[PBE0-D3(BJ)//ωB97X-D3(BJ)] gas-phase ion-pair formation e⁻ + TiMeF3 → TiF3⁻ + CH3⁺ + e⁻ (remark: not checked against measurements): thermochemical threshold energy at 0 K = 11.51 eV
[r2SCAN-D4//ωB97X-D3(BJ)] CH2NH2⁺ + CH2NH2⁻ channel in electron-impact dissociation of gas-phase H2NCH2CH2NH2, parent molecule: ethylenediamine (remark: not checked against measurements): thermochemical threshold energy at 0 K = 10.01 eV
[B2GP-PLYP-D3(BJ)//ωB97X-D3(BJ)] the gas-phase dissociative electron attachment e⁻ + thd → (CH3)3CCCHC(O)C(CH3)3⁻ + O, parent molecule: the neutral radical of the 2,2,6,6-tetramethyl-3,5-heptanedionato ligand (remark: not checked against measurements): thermochemical threshold energy at 0 K = 3.78 eV
[r2SCAN-D4//ωB97X-D3(BJ)] electron-impact ion-pair formation from gas-phase WF5(NH2) giving WF4(NH2)⁺ and F⁻ (remark: not checked against measurements): thermochemical threshold energy at 0 K = 9.64 eV
[r2SCAN-D4//ωB97X-D3(BJ)] gas-phase dissociative electron attachment e⁻ + Zr(OiPr) → Zr⁻ + OiPr (remark: not checked against measurements; an atom's spin-orbit lowering may be too small): thermochemical threshold energy at 0 K = 4.13 eV
[B2GP-PLYP-D3(BJ)//ωB97X-D3(BJ)] gas-phase dissociative ionization e⁻ + Sn(iPr)(NMe2)2 → Sn(iPr)(NMe2)⁺ + NMe2 + 2 e⁻ (remark: not checked against measurements): thermochemical threshold energy at 0 K = 8.25 eV
[CCSD(T)//ωB97X-D3(BJ)] MoBr2⁺ formation from gas-phase MoBr3 (e⁻ + MoBr3 → MoBr2⁺ + Br + 2e⁻) (remark: not checked against measurements): thermochemical threshold energy at 0 K = 11.71 eV
[CCSD(T)//ωB97X-D3(BJ)] the gas-phase dissociative ionization e⁻ + RuH2(CO)3 → RuH2(CO)2 + CO⁺ + 2 e⁻ (remark: not checked against measurements): thermochemical threshold energy at 0 K = 15.55 eV